PET-OMAD-S+D3(BJ) (machine-learned potential) gives InGaAl2Sb4 (P-4m2) (at 1 GPa) a cell volume per atom of 28.7 Å³ per atom. PBEsol gives Sn2Ge2STe3 (R3m) (-1.5% biaxial strain in the (0001) plane) a cell volume per atom of 26.4 Å³ per atom. r2SCAN predicts that tetragonal CsGaS2 (No. 140) has a static k value of 7.4. PBEsol predicts that trigonal CdZrSeO6 (No. 149) (on the lattice of CdTiSeO6) has a lowest q = 0 optical phonon frequency ν_opt (minus sign if imaginary) of -102.0 cm^-1. r2SCAN gives rhombohedral CsAlC2S6 (No. 148) an orientationally averaged effective hole mass (harmonic average) of 1.706 m_e and a highest zone-center phonon frequency of the computed cell of 903.6 cm^-1. r²SCAN+D3(BJ) gives trigonal As5P3 (No. 156) (+3% uniaxial strain along [11-20]) a cell volume per atom of 23.5 Å³ per atom. optB88-vdW gives cubic Nb3Co (No. 225) a cell volume per atom of 16.0 Å³ per atom. HSE06 predicts that tetragonal In3P2Sb (No. 119) has a calculated lowest direct band-gap energy E_dir of 0.627 eV. PBEsol predicts that InGa6P5As2 (R3m) (-2.25% uniaxial strain along [11-20]) has a cell volume per atom of 21.3 Å³ per atom. PBEsol predicts that orthorhombic Cd2Zn3S2Se3 (No. 44) (+1.5% biaxial strain in the (001) plane, other dimensions held) has a lowest q = 0 optical phonon frequency ν_opt (minus sign if imaginary) of 37.72 cm^-1. MVS predicts that trigonal InAl2P3 (No. 156) (at 2 GPa) has a calculated band gap of 1.75 eV. rSCAN gives hexagonal dihafnium sulfide (No. 194) (remark: doubtful) a DOS within ~0.2 eV of EF of 0.422 states/eV per atom. PBEsol predicts that monoclinic cadmium orthogermanate (No. 12) (remark: doubtful) has a mean clamped-ion dielectric constant of 6.096. LDA+U predicts that monoclinic Mg5HgO6 (No. 10) has a calculated band gap of 1.45 eV. In experiments on Ga2O3 (C2/m) at ambient pressure, the static permittivity is 10.2. PBEsol gives delta-gallium oxide (at 3 GPa) a static k value of 12.5. r²SCAN+D3(BJ)-ATM predicts that trigonal Al2WO6 (No. 162) (-2.4% biaxial strain in the (0001) plane) has a cell volume per atom of 9.0 Å³ per atom.